Simulation summary

formula & space group & method & result \\
\hline
TiScMnO4 & Cmc21 & r²SCAN+U & formation energy -3.1 eV/atom \\
RbCrF3 & P3121 & r²SCAN+U+rVV10 & formation energy -2.9 eV/atom \\
Fe4Li5As4 & P4mm & DFT-r2SCAN & volume 15 Å³/atom \\
Sr3PtI4 & P63/m & r²SCAN+rVV10 & magnetic moment 0.0 μB/atom \\